transition state of the gas-phase ligand exchange TiCpCl3 + Al(CH3)3 → Ti(CH3)CpCl2 + Al(CH3)2Cl, singlet PES, step 1/2 by ωB97X-D3(BJ) → Al–Cl distance (bond formed in the reaction) 2.33 Å, bond order (Mayer) of the Al–Cl bond formed on going from reactants to products 0.47
the product complex of the gas-phase ligand exchange WO2Cl2 + Al(CH3)3 → WO2(CH3)Cl + Al(CH3)2Cl, singlet by ωB97X-D3(BJ) → Al–Cl distance (bond formed in the reaction) 2.34 Å, bond order (Mayer) of the Al–Cl bond formed on going from reactants to products 0.54
entrance-channel complex of the gas-phase AlCl3 + HI → AlCl2I + HCl protolysis, singlet spin state by ωB97X-D3(BJ) → r_Al–Cl (bond cleaved in the reaction) 2.09 Å, Mayer bond order of the Al–Cl bond broken in the reaction 1.20, r_H–I (bond cleaved in the reaction) 1.61 Å, Mayer bond order of the H–I bond broken in the reaction 0.96, Al–I distance (bond formed in the reaction) 2.77 Å, bond order (Mayer) of the Al–I bond formed on going from reactants to products 0.46
gaseous AlCl2(OH2), name: aquadichloroaluminium by ωB97X-D3(BJ) → center–ligand internuclear distance R(Al–Cl) 2.145 Å, d(Al–O) 2.015 Å, angle between two Al–Cl bonds 115 deg, Cl–Al–O valence angle 94 deg
post-reactive complex for NbCl5 + Al(C2H5)3 → Nb(C2H5)Cl4 + Al(C2H5)2Cl (ligand exchange, gas phase), singlet spin state by ωB97X-D3(BJ) → Al–Cl distance (bond formed in the reaction) 2.27 Å, bond order (Mayer) of the Al–Cl bond formed on going from reactants to products 0.63
the product complex of the gas-phase ligand exchange InCl3 + Al(CH3)3 → In(CH3)Cl2 + Al(CH3)2Cl, singlet by ωB97X-D3(BJ) → Al–Cl distance (bond formed in the reaction) 2.30 Å, bond order (Mayer) of the Al–Cl bond formed on going from reactants to products 0.66
post-reactive complex for MoCl4 + Al(CH3)3 → Mo(CH3)Cl3 + Al(CH3)2Cl (ligand exchange, gas phase), triplet spin state by ωB97X-D3(BJ) → Al–Cl distance (bond formed in the reaction) 2.24 Å, bond order (Mayer) of the Al–Cl bond formed on going from reactants to products 0.68
the transition state of the gas-phase silylation Al(CH3)2Cl + SiH2Cl2 → Al(SiHCl2)(CH3)2 + HCl, singlet path by ωB97X-D3(BJ) → Al-Cl distance (breaking bond) 2.48 Å, Mayer bond order of the breaking Al–Cl bond 0.46, H-Si distance (breaking bond) 2.11 Å, Mayer bond order of the breaking H–Si bond 0.21, incipient Al–Si bond distance 2.53 Å, Mayer bond order between the bond-forming Al and Si atoms 0.56
gaseous AlCl(AsH3), name: (arsine)chloroaluminium by ωB97X-D3(BJ) → d(Al–Cl) 2.175 Å, d(Al–As) 3.195 Å, As–Al–Cl valence angle 76 deg
the transition state of the gas-phase ligand exchange SiH2Cl2 + AlI3 → SiH2ClI + AlClI2, singlet path by ωB97X-D3(BJ) → incipient Al–Cl bond distance 2.26 Å, Mayer bond order between the bond-forming Al and Cl atoms 0.69
an intermediate of the gas-phase ligand exchange WOCl4 + Al(N(CH3)2)3 → WO(N(CH3)2)Cl3 + Al(N(CH3)2)2Cl, singlet, with both the old and the new bonds by ωB97X-V → Al–Cl distance (bond formed in the reaction) 2.24 Å, bond order (Mayer) of the Al–Cl bond formed on going from reactants to products 0.76
the product complex of the gas-phase ligand exchange RhCl(PF3)2 + AlH3 → RhH(PF3)2 + AlH2Cl, singlet by ωB97X-D3(BJ) → Al–Cl distance (bond formed in the reaction) 2.10 Å, bond order (Mayer) of the Al–Cl bond formed on going from reactants to products 1.16
the product complex of the gas-phase ligand exchange InCl3 + AlI3 → InCl2I + AlClI2, singlet by ωB97X-D3(BJ) → Al–Cl distance (bond formed in the reaction) 2.09 Å, bond order (Mayer) of the Al–Cl bond formed on going from reactants to products 1.25
gaseous AlCl3(NH3)⁻, doublet, anion of: amminetrichloroaluminium by ωB97X-D3(BJ) → center–ligand internuclear distance R(Al–Cl) 2.130 Å, d(Al–N) 1.954 Å, minimum bond angle θ(Cl–Al–Cl) 112 deg, maximum bond angle θ(Cl-Al-Cl) 113 deg, Cl–Al–N valence angle 106 deg
reaction intermediate of BCl3 + AlH3 → BHCl2 + AlH2Cl (ligand exchange, gas phase), spin singlet, original and newly formed bonds coexisting by ωB97X-D3(BJ) → Al–Cl distance (bond formed in the reaction) 2.23 Å, bond order (Mayer) of the Al–Cl bond formed on going from reactants to products 0.74
the reactant complex of the gas-phase ligand exchange RhCl(CO)2 + AlH(CH3)2 → RhH(CO)2 + Al(CH3)2Cl, singlet by ωB97X-D3(BJ) → Al–Cl distance (bond formed in the reaction) 2.28 Å, bond order (Mayer) of the Al–Cl bond formed on going from reactants to products 0.65
reaction intermediate of SnCl2 + AlH3 → SnHCl + AlH2Cl (ligand exchange, gas phase), spin singlet, original and newly formed bonds coexisting by ωB97X-D3(BJ) → Al–Cl distance (bond formed in the reaction) 2.27 Å, bond order (Mayer) of the Al–Cl bond formed on going from reactants to products 0.68
gaseous AlCl2(NMe2)⁺, doublet, cation of: dichloro(dimethylamido)aluminium by ωB97X-D3(BJ) → center–ligand internuclear distance R(Al–Cl) 2.035 Å, d(Al–N) 1.914 Å, angle between two Al–Cl bonds 134 deg, Cl–Al–N valence angle 113 deg
gaseous AlCl(NiPr2), name: chloro(diisopropylamido)aluminium by ωB97X-D3(BJ) → d(Al–Cl) 2.123 Å, d(Al–N) 1.780 Å, Cl–Al–N valence angle 121 deg
gaseous AlCl3(PH3), name: trichloro(phosphine)aluminium by ωB97X-D3(BJ) → center–ligand internuclear distance R(Al–Cl) 2.103 Å, d(Al–P) 2.451 Å, angle between two Al–Cl bonds 117 deg, Cl–Al–P valence angle 100 deg
gaseous AlCl(OSiMe3), name: chloro(trimethylsiloxo)aluminium by ωB97X-D3(BJ) → d(Al–Cl) 2.116 Å, d(Al–O) 1.678 Å, Cl–Al–O valence angle 118 deg
gaseous AlCl2(NHEt) by PBE0-D3(BJ) → Al-Cl bond length (central atom to ligand) 2.083 Å, Al-N bond length (central atom to ligand) 1.747 Å, intrinsic atomic orbital charge on the central Al 1.10 e, Q_Bader of the central Al 2.41 e
transition state of the gas-phase ligand exchange TiCpCl3 + AlH3 → TiHCpCl2 + AlH2Cl, singlet PES, step 2/2 by ωB97X-D3(BJ) → Al–Cl distance (bond formed in the reaction) 2.15 Å, bond order (Mayer) of the Al–Cl bond formed on going from reactants to products 0.98
gas-phase pre-insertion complex of AlCl3 and SiF2 leading to Al(SiClF2)Cl2, singlet spin state by ωB97X-D3(BJ) → r_Al–Cl (bond cleaved in the reaction) 2.21 Å, Mayer bond order of the Al–Cl bond broken in the reaction 0.79, Al–Si distance (bond formed in the reaction) 3.03 Å, bond order (Mayer) of the Al–Si bond formed on going from reactants to products 0.05, Si–Cl distance (bond formed in the reaction) 2.46 Å, bond order (Mayer) of the Si–Cl bond formed on going from reactants to products 0.54